Simulation summary

Task: estimate the hybrid DFT (HSE06) result for the V$_{\mathrm{Si}}$–Ga$_{\mathrm{Si}}$ center in zinc blende SiGe (space group F-43m, No. 216) (an ordered alloy, charge 0, spin 1/2, about C1 symmetry, nucleus: Ge with 2 Si at 2.43 to 2.45 Å and 1 Ga at 2.56 Å, 3.63 Å from the atom with the most spin) (remark: the isotropic part lacks core polarization).
Answer: isotropic component of the germanium-73 hyperfine tensor -40.6 MHz and ⁷³Ge dipolar hyperfine constant T (A∥ = a$_{iso}$ + 2T) -2.34 MHz

Q: What does DD-PBE0 on HSE06 geometries give for the point defect Ti$_{\mathrm{i}}$ in Ge-I (at the measured lattice, charge +2, spin 1, about C3v symmetry, nucleus: Ge with 4 Ge at 2.43 to 2.52 Å and 1 Ti at 2.61 Å, 2.61 Å from the atom with the most spin) (remark: the isotropic part lacks core polarization)?
A: The isotropic component of the germanium-73 hyperfine tensor is 2.36 MHz and the ⁷³Ge dipolar hyperfine constant T (A∥ = a$_{iso}$ + 2T) is 0.45 MHz.

Q: What does hybrid DFT (HSE06) give for the N$_{\mathrm{O}}$–As$_{\mathrm{Ge}}$ center in rutile GeO$_2$ (space group P4$_2$/mnm, No. 136) (charge +1, spin 1/2, about Cs symmetry, nucleus: Ge with 5 O at 1.86 to 1.88 Å and 1 N at 1.97 Å, 1.97 Å from the atom with the most spin) (remark: the isotropic part lacks core polarization)?
A: The isotropic component of the germanium-73 hyperfine tensor is 11.5 MHz and the ⁷³Ge dipolar hyperfine constant T (A∥ = a$_{iso}$ + 2T) is 0.40 MHz.